Computed values

Within DFT (r2SCAN), an interstitial Mg atom in organosilicate glass (SiCOH) with one methyl per three Si atoms (defect charge +1, energetically preferred site of each cell, arithmetic mean over cells) (remark: this method missed its lab check; the glass is a bond-switching model) is found to have a d<sub>NN</sub> of Mg of 2.11 Å. Ga-site Mg at a c-type TSD in GaN (gallium nitride) (space group P6<sub>3</sub>mc, #186) (b = [0001], line direction [0001], lowest-energy core found, one defect every 10.4 Å along the line) was studied in DFT (r2SCAN), where its shortest interatomic distance to Mg at the core in charge state 0 equals 2.04 Å, its net atomic charge of Mg at the dislocation core from Löwdin population analysis, charge state 0 equals 1.64 e, its distance r from the core center, most stable site, charge state 0 equals 2.7 Å and its Voronoi excess volume, before segregation, of its most favourable core site at charge 0 equals 2.4 %.